With DFT (PBEsol), we obtain for AsO₈Sc₂V (space group I4̄m2, no. 119) a mean electronic relative permittivity of 4.657, a long-wavelength refractive index (mean over directions) of 2.158 and a birefringence (extraordinary less ordinary index) of 0.211.